First-principles data

At the ωB97M-V//ωB97X-D3(BJ) level, gaseous NClBr2 (name: dibromochloroamine) shows a Br(4p) character of the attached electron's orbital at the anion's equilibrium geometry of 89 % and a N(2p) character of the attached electron's orbital at the anion's equilibrium geometry of 7 %.